{"compound": "Sc2PtPd", "space_group": "Fm-3m", "system": "(110) surface, 11.5 Å film", "method": "MS-PBEl", "electronic density of states near the Fermi level (within about 0.2 eV) [states/eV per atom]": 0.626}
{"compound": "Fe2C", "space_group": "Pbcm", "system": "(010) surface, 4.9 Å film", "method": "PBEsol", "electronic density of states near the Fermi level (within about 0.2 eV) [states/eV per atom]": 0.874, "near-E_F spin polarization [%]": -22.80, "maximum spin magnetic moment on a single atom [Bohr magnetons]": 2.271}
{"compound": "(112̄0)-oriented Co₃PtCu₃ surface", "space_group": "R3m", "system": "5.1 Å film", "method": "vdW-DF2", "electronic density of states near the Fermi level (within about 0.2 eV) [states/eV per atom]": 1.059, "maximum spin magnetic moment on a single atom [Bohr magnetons]": 1.857}
{"compound": "Hf2IrAl3", "space_group": "P63/mmc", "system": "(10-10) surface, 13.5 Å film", "method": "LDA", "electronic density of states near the Fermi level (within about 0.2 eV) [states/eV per atom]": 0.875}
{"compound": "TiNi4Al5", "space_group": "P4/mmm", "system": "(101) surface, 11.2 Å film", "method": "HLE17", "electronic density of states near the Fermi level (within about 0.2 eV) [states/eV per atom]": 0.589}
{"compound": "GdHg", "system": "(110) film, about 13 Å thick, with Lu for the outermost Gd", "method": "HSE06", "electronic density of states near the Fermi level (within about 0.2 eV) [states/eV per atom]": 0.659, "near-E_F spin polarization [%]": 11.18, "maximum spin magnetic moment on a single atom [Bohr magnetons]": 7.424}
{"compound": "WPt3", "space_group": "Pmmn", "system": "(100) surface, 6.8 Å film", "method": "r2SCAN", "electronic density of states near the Fermi level (within about 0.2 eV) [states/eV per atom]": 0.679}
{"compound": "(112̄0)-oriented Ti₂InN surface", "space_group": "R3m", "system": "6.1 Å film", "method": "r2SCAN+SOC", "electronic density of states near the Fermi level (within about 0.2 eV) [states/eV per atom]": 0.592}
{"compound": "HfZr4Zn5", "space_group": "P4/mmm", "system": "(110) surface, 9.3 Å film", "method": "HSE06", "electronic density of states near the Fermi level (within about 0.2 eV) [states/eV per atom]": 0.495}
{"compound": "NiCuIn₄", "system": "slab cut parallel to the (101) plane, about 7 Å thick ({111} on the underlying cubic axes)", "method": "PBEsol", "electronic density of states near the Fermi level (within about 0.2 eV) [states/eV per atom]": 0.507}
{"compound": "(112̄0)-oriented Ti₂In surface", "space_group": "P6₃/mmc", "system": "4.7 Å film", "method": "PBEsol", "electronic density of states near the Fermi level (within about 0.2 eV) [states/eV per atom]": 2.277}
{"compound": "(110)-oriented Sc₄AgZn₅ surface", "space_group": "P4/mmm", "system": "9.3 Å film", "method": "HSEsol", "electronic density of states near the Fermi level (within about 0.2 eV) [states/eV per atom]": 0.612}
{"compound": "(110)-oriented InSn₂Te₄ surface", "space_group": "I4̄2d", "system": "11.1 Å film", "method": "HSE06", "electronic density of states near the Fermi level (within about 0.2 eV) [states/eV per atom]": 0.112}
{"compound": "(101̄0)-oriented FeCo₄Pt surface", "space_group": "P6/mmm", "system": "10.4 Å film", "method": "HSE06", "electronic density of states near the Fermi level (within about 0.2 eV) [states/eV per atom]": 0.307, "near-E_F spin polarization [%]": -31.30, "maximum spin magnetic moment on a single atom [Bohr magnetons]": 3.353}
{"compound": "(100)-oriented LaTi₂Ga₄ surface", "space_group": "I4/mmm", "system": "6.8 Å film", "method": "r2SCAN+SOC", "electronic density of states near the Fermi level (within about 0.2 eV) [states/eV per atom]": 1.073}
{"compound": "(100)-oriented Ti₂TaNb₈ surface", "space_group": "C2/m", "system": "11.6 Å film", "method": "HSE06", "electronic density of states near the Fermi level (within about 0.2 eV) [states/eV per atom]": 1.003}
{"compound": "MgHfSb", "space_group": "P4/nmm", "method": "PBEsol+SOC", "electronic density of states near the Fermi level (within about 0.2 eV) [states/eV per atom]": 0.297}
{"compound": "MoCo3", "space_group": "Pmmn", "system": "(100) surface, 4.0 Å film", "method": "PBEsol", "electronic density of states near the Fermi level (within about 0.2 eV) [states/eV per atom]": 1.103, "near-E_F spin polarization [%]": -39.89, "maximum spin magnetic moment on a single atom [Bohr magnetons]": 1.038}
{"compound": "(110)-oriented TiRhCoZn surface", "space_group": "F4̄3m", "system": "10.4 Å film", "method": "OFR2", "electronic density of states near the Fermi level (within about 0.2 eV) [states/eV per atom]": 0.615}
{"compound": "YFe4Sn6", "system": "(001) film, about 9 Å thick (on the ordered crystal's own axes), with Si for the outermost Sn", "method": "HSE06", "electronic density of states near the Fermi level (within about 0.2 eV) [states/eV per atom]": 0.280, "near-E_F spin polarization [%]": 14.82, "maximum spin magnetic moment on a single atom [Bohr magnetons]": 2.783}
{"compound": "(110)-oriented Fe₃Co₂Ni₃ surface", "space_group": "P4mm", "system": "8.6 Å film", "method": "PBEsol", "electronic density of states near the Fermi level (within about 0.2 eV) [states/eV per atom]": 1.119, "near-E_F spin polarization [%]": -58.79, "maximum spin magnetic moment on a single atom [Bohr magnetons]": 2.977}
{"compound": "(100)-oriented ZrIn₂Ga surface", "space_group": "I4/mmm", "system": "6.1 Å film", "method": "mTASK", "electronic density of states near the Fermi level (within about 0.2 eV) [states/eV per atom]": 0.441}
{"compound": "(100)-oriented Y₂Pt₂In₃ surface", "space_group": "C2/m", "system": "9.5 Å film", "method": "PBEsol", "electronic density of states near the Fermi level (within about 0.2 eV) [states/eV per atom]": 0.640}
{"compound": "(100)-oriented RbK₂PtO₄ surface", "space_group": "I4̄m2", "system": "15.8 Å film", "method": "BEEF-vdW", "electronic density of states near the Fermi level (within about 0.2 eV) [states/eV per atom]": 1.544}